DFT results

DFT-HSE06 predicts that Pb7Gd3 [#65] has a net magnetic moment μ of 2.15 μB/atom. MS-B86bl gives BiNiPd6 [#123] (ε_[001] = +2%, uniaxial) a net magnetic moment μ of 0.28 μB/atom. DFT-PBEsol gives SnZnMn6 [#6] (8 GPa) a net magnetic moment μ of 0.02 μB/atom. SCAN+rVV10 predicts that Co2FeZr2 [#71] has a net magnetic moment μ of 0.63 μB/atom. DFT-PBEsol gives NiScO3 [#161] a net magnetic moment μ of 0.19 μB/atom. r2SCAN+SOC gives CoCl2 (cobalt dichloride) [#225] (remark: not the ground state) a net magnetic moment μ of 1.00 μB/atom. DFT-HSE06 predicts that NiPd2Fe8Mn [#25] has a net magnetic moment μ of 2.47 μB/atom. rMS-RPBEl gives VSn4S10 [P-3m1] a net magnetic moment μ of 0.07 μB/atom. DFT-PBEsol gives CrPd5Te [P4/mmm] (at 16 GPa) a net magnetic moment μ of 0.00 μB/atom. rev-vdW-DF2 predicts that Sn2VHfS8 [#156] (+1% biaxial strain in (0001), no Poisson relaxation) has a net magnetic moment μ of 0.08 μB/atom. DFT (LDA) predicts that MnYCsCl6 [#149] has a net magnetic moment μ of 0.56 μB/atom. DFT (LDA) predicts that PdFeS2 [#187] (8 GPa) (remark: doubtful) has a net magnetic moment μ of 0.00 μB/atom.